{"compound": "Ag4ZnCdSi2S4Se4", "space_group": "P1", "method": "HSE12s", "remark": "doubtful: it includes the strain energy of another functional's geometry", "energy of mixing from Ag2ZnSiS2Se2 and Ag2CdSiS2Se2 in the C2 structure [meV/atom]": 4.267}